Simulation summary

When the (100) surface of V5Mo7 [C2/m] (19.4 Å film) is calculated with HSE12s, the D(E) averaged from about 0.2 eV below to about 0.2 eV above EF is 0.601 states/eV per atom.

When orthorhombic Mg2ScSn3 [Cmmm] is calculated with HSE06 hybrid DFT, the D(E) averaged from about 0.2 eV below to about 0.2 eV above EF is 0.385 states/eV per atom.

We ran rVV10 on a thin film exposing the (100) face of TiMo2Al2 (film thickness ~10 Å, plane indexed on the ordered lattice) and found that its D(E) averaged from about 0.2 eV below to about 0.2 eV above EF is 0.727 states/eV per atom.

When the tetragonal Y3Pd2 (100) surface [P4/mbm] (15.4 Å thick layer) is calculated with MS-PBEl, the D(E) averaged from about 0.2 eV below to about 0.2 eV above EF is 0.948 states/eV per atom.

We ran r2SCAN+SOC on the monoclinic Ta5Cu (110) surface [C2/m] (12.8 Å thick layer) and found that its D(E) averaged from about 0.2 eV below to about 0.2 eV above EF is 0.907 states/eV per atom.

When a (101) film of SrNi4Sn2 (about 8 Å thick, with Cu for the outermost Ni) is calculated with HISS, the D(E) averaged from about 0.2 eV below to about 0.2 eV above EF is 0.378 states/eV per atom.

We ran SG4 on the rhombohedral V2ZnN (11-20) surface [R-3m] (4.3 Å thick layer) and found that its D(E) averaged from about 0.2 eV below to about 0.2 eV above EF is 0.712 states/eV per atom.

When the tetragonal ScZr8 (001) surface [I4/mmm] (8.8 Å thick layer) is calculated with r2SCAN+SOC, the D(E) averaged from about 0.2 eV below to about 0.2 eV above EF is 1.782 states/eV per atom.

When the tetragonal TiPtAu (110) surface [P4/nmm] (9.5 Å thick layer) is calculated with r2SCAN meta-GGA (remark: doubtful), the D(E) averaged from about 0.2 eV below to about 0.2 eV above EF is 0.578 states/eV per atom.

We ran HSE03 on hexagonal La3AgAl3Ge2 [P-62m] and found that its D(E) averaged from about 0.2 eV below to about 0.2 eV above EF is 0.406 states/eV per atom.

We ran r2SCAN meta-GGA on the (010) surface of Ni2AuAgSn4 [C2/m] (4.1 Å film) (remark: doubtful) and found that its D(E) averaged from about 0.2 eV below to about 0.2 eV above EF is 0.517 states/eV per atom.

When the tetragonal PdAsO4 (110) surface [I41md] (4.6 Å thick layer) is calculated with DFT (PBEsol), the D(E) averaged from about 0.2 eV below to about 0.2 eV above EF is 0.857 states/eV per atom.

When the tetragonal WPt4 (110) surface [I4/m] (13.2 Å thick layer) is calculated with HSE06 hybrid DFT, the D(E) averaged from about 0.2 eV below to about 0.2 eV above EF is 0.523 states/eV per atom.

We ran r2SCAN meta-GGA on the (001) surface of Ti2IrRh [Cmcm] (8.5 Å film) and found that its D(E) averaged from about 0.2 eV below to about 0.2 eV above EF is 0.799 states/eV per atom.

We ran DFT (PBEsol) on the rhombohedral IrRhCoNi (11-20) surface [R3m] (6.6 Å thick layer) and found that its D(E) averaged from about 0.2 eV below to about 0.2 eV above EF is 1.619 states/eV per atom, its degree of spin polarisation around EF is -26.21 % and its largest local spin magnetic moment μ_spin is 1.911 μB.

When the monoclinic ZrTa2C3 (010) surface [C2/c] (9.6 Å thick layer) is calculated with r2SCAN meta-GGA, the D(E) averaged from about 0.2 eV below to about 0.2 eV above EF is 0.337 states/eV per atom.

When the orthorhombic ZrCoGe (010) surface [Pnma] (5.8 Å thick layer) is calculated with r2SCAN meta-GGA, the D(E) averaged from about 0.2 eV below to about 0.2 eV above EF is 0.646 states/eV per atom.

When the (100) surface of BaMnP [P4/nmm] (7.5 Å film) is calculated with HSE06 hybrid DFT, the D(E) averaged from about 0.2 eV below to about 0.2 eV above EF is 0.344 states/eV per atom, the degree of spin polarisation around EF is -39.26 % and the largest local spin magnetic moment μ_spin is 3.308 μB.

When monoclinic NbW2S4Te2 [Cm] is calculated with r2SCAN meta-GGA, the D(E) averaged from about 0.2 eV below to about 0.2 eV above EF is 0.348 states/eV per atom.

We ran optB88-vdW on tetragonal Mg2LaPd2 [I4/mmm] and found that its D(E) averaged from about 0.2 eV below to about 0.2 eV above EF is 0.463 states/eV per atom.

When tetragonal Ti5IrGa2 [I4/mmm] is calculated with r2SCAN meta-GGA, the D(E) averaged from about 0.2 eV below to about 0.2 eV above EF is 0.620 states/eV per atom.

When the orthorhombic Pt5Ag (010) surface [Cmmm] (11.8 Å thick layer) is calculated with DFT (PBEsol), the D(E) averaged from about 0.2 eV below to about 0.2 eV above EF is 1.223 states/eV per atom.

When the tetragonal RuNiCuAl2 (100) surface [I4mm] (7.4 Å thick layer) is calculated with DFT (PBEsol), the D(E) averaged from about 0.2 eV below to about 0.2 eV above EF is 0.595 states/eV per atom.

When a thin film exposing the (10-10) face of ZrNi2Si (film thickness ~10 Å, plane indexed on the ordered lattice) is calculated with DFT (PBEsol), the D(E) averaged from about 0.2 eV below to about 0.2 eV above EF is 0.782 states/eV per atom.

When the tetragonal CuAl6 (001) surface [I4/mmm] (13.4 Å thick layer) is calculated with DFT (PBEsol) (remark: doubtful: the k-mesh, or the interpolation on it, may be too coarse), the D(E) averaged from about 0.2 eV below to about 0.2 eV above EF is 0.482 states/eV per atom.

When the orthorhombic Au2Ag3 (010) surface [Fdd2] (10.5 Å thick layer) is calculated with MS-PBEl (remark: doubtful: a label or description may not fit the structure that was computed), the D(E) averaged from about 0.2 eV below to about 0.2 eV above EF is 0.298 states/eV per atom.

When the orthorhombic TiTaW2 (010) surface [Imm2] (9.0 Å thick layer) is calculated with WC, the D(E) averaged from about 0.2 eV below to about 0.2 eV above EF is 1.035 states/eV per atom.

When the (100) surface of La4SnSe3 [I4/mmm] (6.1 Å film) is calculated with DFT (PBEsol), the D(E) averaged from about 0.2 eV below to about 0.2 eV above EF is 0.611 states/eV per atom.

We ran optB88-vdW on the (110) surface of Ti3RuPd4 [P4/mmm] (11.2 Å film) and found that its D(E) averaged from about 0.2 eV below to about 0.2 eV above EF is 0.747 states/eV per atom.

We ran BEEF-vdW on the tetragonal YCu4 (001) surface [I4/mmm] (8.9 Å thick layer) and found that its D(E) averaged from about 0.2 eV below to about 0.2 eV above EF is 0.566 states/eV per atom.

When the orthorhombic Ca3In3Sn2 (110) surface [Cmcm] (8.7 Å thick layer) is calculated with r2SCAN meta-GGA, the D(E) averaged from about 0.2 eV below to about 0.2 eV above EF is 0.614 states/eV per atom.

We ran HSE06 hybrid DFT on a (110) film of Sc2PtPd (about 9 Å thick, with Ru for the outermost Pd) (remark: doubtful) and found that its D(E) averaged from about 0.2 eV below to about 0.2 eV above EF is 0.433 states/eV per atom.